Simulation summary

With r2SCAN+rVV10, we obtain for La4AsPS2 in P2/m a bulk modulus of 80 GPa. With r2SCAN meta-GGA, we obtain for In2Ba3O4S2 in I4/mmm, no. 139 a hole mass (in the ab plane) of 0.65 m_e. Calculations on NaLi3MnH6 (sodium lithium manganese hydride) in R-3m, no. 166 with r2SCAN meta-GGA yield an electrons per atom (filled shells, Mn 3d) of 6.2, a band centre from the valence band top (filled shells, Mn 3d) of -1.22 eV, an electrons per atom (filled shells, H 1s) of 1.4 and a band centre from the valence band top (filled shells, H 1s) of -4.00 eV. With r2SCAN+rVV10 shifted to the HSE06 gap, we obtain for Cd3Se2S in Cc, no. 9 a calculated onset above band gap of 0.04 eV, an onset of direct absorption at 10 per μm of 3.01 eV, a direct absorption at 589 nm of 4.9 per μm and an efficiency of an ideal solar cell 0.5 μm thick by direct absorption of 27.6 %. Calculations on MnPd4Pt in Cmmm with r2SCAN meta-GGA yield a magnetic moment of 0.95 μB per atom. Calculations on In3Ga2Sn3 in Immm with r2SCAN meta-GGA yield an elastic constant (C44) of 8.9 GPa, an elastic constant (C55) of 12.5 GPa and an elastic constant (C66) of 3.6 GPa. With r2SCAN meta-GGA, we obtain for ordered Ba0.5Ca0.5In0.5Ga0.5 in F-43m, no. 216 a states at the Fermi level of 0.43 per eV per atom. Calculations on MgRuBi in I4/mmm with r2SCAN meta-GGA yield a field gradient Vzz (Mg) of 0.20 ×10²¹ V/m², a field gradient's asymmetry (Mg) of 0.00, a quadrupole coupling size (Mg) of 0.961 MHz, a highest NQR line (Mg) of 0.288 MHz, a field gradient Vzz (Ru) of -5.01 ×10²¹ V/m² and a field gradient's asymmetry (Ru) of 0.18. Calculations on Dion–Jacobson Nb4Ca2NaRbO13 with r2SCAN meta-GGA yield an electron mass (in the ab plane) of 0.31 m_e. With HSE06 hybrid DFT, we obtain for Bi25O35(AsO4) in P1 a calculated band gap of 0.00 eV. Calculations on intermetallic Ti2PdSn in I4/mmm, no. 139 with r2SCAN meta-GGA yield a magnetisation of 0.37 T and a spin polarisation at Fermi level of 53 %. Calculations on Ag2As3Se6 in C2/m with r2SCAN meta-GGA yield a unscreened plasma energy of free electrons of 3.13 eV, a least unscreened plasma energy over polarisations of 2.40 eV, a lowest plasmon of 18.12 eV, a sunlight absorbed by an opaque piece of 50 %, a daylight through a 10 nm film of 15 % and a width of hyperbolic range of 0.00 eV. Calculations on Ba2CaCu3F14 (barium calcium copper fluoride) in C2/c, no. 15 with HSE06 hybrid DFT yield a calculated band gap of 2.05 eV. With r2SCAN+rVV10, we obtain for C16H16CdN6O8 in P-1, no. 2 a field gradient Vzz (Cd) of -11.2 ×10²¹ V/m² and a field gradient's asymmetry (Cd) of 0.30. With r2SCAN+rVV10, we obtain for Ac2NCl3 in Ibam an energy above hull of 0.0 meV/atom, a cohesive energy of 5.33 eV/atom, a density of 6.02 g/cm³ and a formation energy with spin-orbit coupling of -2.586 eV/atom. Calculations on LaScMoO6 (lanthanum scandium molybdenum oxide) in P312, no. 149 with r2SCAN meta-GGA yield an elastic constant (C11) of 251 GPa, an elastic constant (C12) of 132 GPa, an elastic constant (C13) of 91.9 GPa, an elastic constant (C33) of 154 GPa, an elastic constant (C44) of 49.5 GPa and an elastic constant (C15) of -19.1 GPa. With r2SCAN meta-GGA, we obtain for intermetallic Fe2Al in P-3m1, no. 164 a magnetic moment of 1.60 μB per atom. Calculations on EuAl3AmO7 in Cmm2 with r2SCAN meta-GGA yield an electrons per atom (filled shells, Am 6d) of 1.0, a band centre from the Fermi level (filled shells, Am 6d) of -5.34 eV, an electrons per atom (filled shells, Am 5f) of 6.4, a band centre from the Fermi level (filled shells, Am 5f) of -0.80 eV, an electrons per atom (filled shells, O 2p) of 5.1 and a band centre from the Fermi level (filled shells, O 2p) of -5.13 eV. Calculations on Cs2Ag2PaTe4 (cesium silver protactinium telluride) in C222, no. 21 with r2SCAN+rVV10 yield a hole mass (along a) of 31 m_e. Calculations on intermetallic Ag7Zn2Sn2 in Cm, no. 8 with r2SCAN meta-GGA yield a mean Bader charge (Ag) of -0.12 e, a mean Bader charge (Zn) of 0.25 e and a mean Bader charge (Sn) of 0.18 e. Calculations on Ca3GaAs3 (calcium gallium arsenide) in P63/m, no. 176 with r2SCAN+rVV10 shifted to the HSE06 gap yield a calculated onset above band gap of 0.46 eV, an onset of direct absorption at 10 per μm of 2.25 eV, a direct absorption at 589 nm of 0.00 per μm and an efficiency of an ideal solar cell 0.5 μm thick by direct absorption of 13.6 %. Calculations on RaIr4S8 (radium iridium sulfide) in C2/m, no. 12 with r2SCAN meta-GGA yield a nearest neighbours (Ir–S) of 2.27 Å and a nearest neighbours (Ra–S) of 3.19 Å. With r2SCAN+U, we obtain for Cu2Ru3O8 in C2/m a volume of 10.9 Å³ per atom. With r2SCAN meta-GGA, we obtain for Ti4PdZn5 in P4/mmm an interband ε2 (3 eV) of 11 and an interband ε2 (5 eV) of 6.3.